First-principles data

We ran r²SCAN on the sodium tantalum oxide Na3TaO4 [P2/c] and found that its highest zone-centre line's slope with pressure is 3.47 cm⁻¹ per GPa, its highest zone-centre line's Grüneisen parameter is 0.36, its highest Raman-active line's slope with pressure is 3.47 cm⁻¹ per GPa, its least Grüneisen parameter of a zone-centre line above 50 cm⁻¹ is 0.36, its bulk modulus under hydrostatic pressure is 79 GPa and its highest vibration at Γ, without the longitudinal shift is 750 cm⁻¹.
We ran r2SCAN+rVV10 on the lithium thallium chloride Li3TlCl6 [C2/m] and found that its highest zone-centre line's slope with pressure is 9.19 cm⁻¹ per GPa, its highest zone-centre line's Grüneisen parameter is 0.64, its highest Raman-active line's slope with pressure is 11.41 cm⁻¹ per GPa, its least Grüneisen parameter of a zone-centre line above 50 cm⁻¹ is 0.17, its bulk modulus under hydrostatic pressure is 23 GPa and its highest vibration at Γ, without the longitudinal shift is 332 cm⁻¹.